First-principles data

Task: estimate the r²SCAN+rVV10 with HSE06 band edges result for the GeO$_2$(100) [P4$_2$/mnm]/Ba$_3$W$_2$O$_9$(11-20) [R-3c] interface.
Answer: valence-band offset (GeO$_2$ minus Ba$_3$W$_2$O$_9$) -2.76 eV and conduction-band offset (GeO$_2$ minus Ba$_3$W$_2$O$_9$) -3.94 eV

Q: What does r²SCAN+rVV10 with HSE06 band edges give for the SiGe(110) [F-43m]/CuScO$_2$(11-20) [P6$_3$/mmc] interface?
A: The valence-band offset (SiGe minus CuScO$_2$) is 1.96 eV and the conduction-band offset (SiGe minus CuScO$_2$) is -0.68 eV.

Task: estimate the r²SCAN+rVV10 with dielectric-dependent hybrid r²SCAN band edges result for the ZnSe(110) [F-43m]/AlInP$_2$(100) [P-4m2] [zincblende (110)] interface (remark: not checked against measurements).
Answer: valence-band offset (ZnSe minus AlInP$_2$) -0.52 eV and conduction-band offset (ZnSe minus AlInP$_2$) -0.14 eV

Q: What does r²SCAN+rVV10 with HSE06 band edges give for the Gd$_3$BiO$_3$(100) [C2/m]/SiS$_2$(010) [Ibam] interface (remark: 4f levels left out)?
A: The valence-band offset (Gd$_3$BiO$_3$ minus SiS$_2$) is 3.71 eV and the conduction-band offset (Gd$_3$BiO$_3$ minus SiS$_2$) is 0.46 eV.